Simulation summary

formula & symmetry & theory & result \\
\hline
ZrV$_2$ & I4/mmm & DFT-PBEsol & electron-phonon resistivity at 300 K 57.1 micro-ohm cm \\
ordered Pb$_2$ZnS$_{1.5}$Se$_{1.5}$ & C2/m & MACE-MPA-0 (machine-learned potential) & heat of formation -0.51 eV atom⁻¹ \\